Computed values

hydroxylated monoclinic ZrO2(-111) with 2.3 terminal OH, 2.3 bridging OH and 2.3 H2O per nm², etch step *Zr + *OH + HF(g) + NH3(g) → *Zr-F + H2O(g) + NH3(g) (HF turning OH into H2O, with NH3 as the proton's relay), 1.33 nm² cell by r²SCAN+rVV10 (remark: the saddle covers only a later part of the step; charges from the smooth valence density) → net Bader charge on the O atom involved in the reaction at the transition state -1.33 e, net Bader charge on the F atom involved in the reaction at the transition state -0.78 e, net Bader charge on the N atom involved in the reaction at the transition state -1.32 e